Computed values

gallium zinc oxide (amorphous, 5 Ga per 1 Zn), H atom (neighbours Ga at 1.68 Å (which has 4 O), Zn at 1.82 Å (4 O); nearest O at 2.50 and 2.60 Å) at an O vacancy holding one H (charge 0; as H on metal; the missing O was bonded to 2 Ga and 1 Zn; nearest metals Ga at 1.9 Å, Ga at 2.0 Å, Zn at 2.3 Å, Ga at 3.2 Å and Ga at 3.3 Å) by HSE06 on r2SCAN geometries (remark: a learned potential made the glass; it may ionize in a larger cell; this form is never the stable one in HSE06) => l = 0 component of the spin population in the atom's PAW augmentation sphere 0.017 electrons